First-principles data

GLLB-SC gives wurtzite AlSb (+1% biaxial strain in the (11-20) plane, other dimensions held) a hole mass (harmonic mean over directions) of 0.256 m_e. When unstrained AlSb (F-43m) is measured, the hole mass is 0.4 m_e (mean value). Tersoff (force field) gives Ge5Si11 [Pm] (+1% biaxial strain in the (001) plane, other dimensions held) an energy relative to the unstrained cell of 2.877 meV/atom and a mean in-plane stress, positive in tension of 2.173 GPa. HSE06@PBE gives wurtzite MgTe (+2.4% uniaxial strain along [0001], other dimensions held) a calculated smallest direct gap of 2.965 eV. Experiment gives unstrained MgTe (β, wurtzite, P63mc) a band gap of 3.49 eV (direct). LAK gives hexagonal ZrSeTe [P6₃mc] (remark: doubtful: it includes the strain energy of another functional's geometry) an energy of formation of -1.04 eV per atom. PBE gives an ultrathin sheet of NbWTe₃S a work function of 4.95 eV. PBEsol gives monoclinic Hg₄Cr₂As₃I₃ [Pm] (+0.75% biaxial strain in the (100) plane) a lattice constant a of 7.534 Å, a lattice constant b of 4.552 Å, a lattice constant c of 10.60 Å, a density of 6.910 g/cm³, a mean distance to the nearest neighbour of 2.574 Å and a shortest distance from Hg to its first shell of neighbours of 2.512 Å. PBEsol predicts that Mg3Cu5 [C222] (-2% uniaxial strain along [001]) has a lattice constant a of 5.247 Å, a lattice constant b of 8.048 Å, a lattice constant c of 5.218 Å, a density of 5.888 g/cm³, a mean distance to the nearest neighbour of 2.579 Å and a shortest distance from Mg to its first shell of neighbours of 2.549 Å. SevenNet-l3i5 (machine-learned potential) gives tetragonal ordered AlAs₀.₅Sb₀.₅ [P-4m2] (+3% biaxial strain in the (001) plane) a lowest optical phonon at the zone centre (negative if imaginary) of 82.49 cm⁻¹. PW91 gives an ultrathin sheet of ordered NbSe₁.₅Te₀.₅ (+2% biaxial strain in its plane) a density of states within about 0.2 eV of the Fermi level of 0.858 states/eV per atom. r²SCAN predicts that rhombohedral TiTaNb₂Co₈ intermetallic [R3m] (+3% biaxial strain in the (0001) plane) has a density of states within about 0.4 eV of the Fermi level of 1.444 states/eV per atom, an energy relative to the unstrained cell of 30.61 meV/atom and a mean in-plane stress, positive in tension of 12.85 GPa. PET-OMat-S (machine-learned potential) predicts that KCdWNbO6 [F-43m] has a shear modulus (Hill average) of 67.68 GPa, a Young's modulus (Hill average) of 179.3 GPa, an elastic constant C11 of 303.8 GPa, an elastic constant C12 of 103.9 GPa, an elastic constant C44 of 51.89 GPa and a Poisson's ratio (Hill average) of 0.325. SevenNet-0+D3(BJ) (machine-learned potential) predicts that half-Heusler TiNiSn has an energy of formation of -0.58 eV per atom.